compound, symmetry, case, functional, result
monoclinic ZrO2, P21/c, "Cl on O's site next to Sc on Zr's site, charge +2, on the O site with 3 Zr at 2.05 to 2.16 Å, atom: Sc with 6 O at 2.00 to 2.34 Å and 1 Cl at 2.45 Å, part of the defect", r²SCAN, ground-state q_Bader(Sc) 2.04 e
AlNi, "Pm-3m, cubic", Sc_Al center, r²SCAN, q_Bader(Sc) 1.48 e; local magnetic moment on Sc 0 Bohr magnetons; relaxation volume ΔV_rel 7.5 Å³; minimum Sc-Ni distance 2.55 Å; minimum Sc-Al distance 2.90 Å
Rh, Fm-3m, Sc on Rh's site, r²SCAN, q_Bader(Sc) 1.57 e; local magnetic moment on Sc 0 Bohr magnetons; minimum Sc-Rh distance 2.71 Å
Ti3SiC2, "P63/mmc, hexagonal", Sc_Si center, r²SCAN, q_Bader(Sc) 0.88 e; local magnetic moment on Sc 0.31 Bohr magnetons; relaxation volume ΔV_rel 7.8 Å³; minimum Sc-Ti distance 2.79 Å; minimum Sc-Si distance 2.96 Å
Mo2C, "Pbcn, orthorhombic", "scandium diffusion via vacancies, on the Mo site, paired with a V_Mo, axes a < c < b", r²SCAN, "net atomic charge of Sc from Bader analysis, lowest-energy state 1.58 e; m_Sc, lowest-energy state 0 Bohr magnetons; relaxation volume Ω_rel of the lowest-energy state -1.6 Å³; d_min(Sc-C) in the lowest-energy configuration 2.19 Å"